DFT results

Q: What does DFT-PBEsol give for AgLi2Ge(110) surface (space group Fm-3m) (t_film = 4.4 Å)?
A: The E_surf is 0.59 J m⁻².